| crystal | space group | case | functional | result | observed |
|---|---|---|---|---|---|
| S2SeTe3Zn6 | Cm | - | SevenNet-0 (machine-learned potential) | bulk modulus 51 GPa | - |
| carbon | Fd-3m | ε = -3% along [001], all other strain components zero | HSE06@PBE | computed smallest direct gap 6.435 eV | unstrained C (diamond, Fd-3m): smallest direct gap 7.35 eV |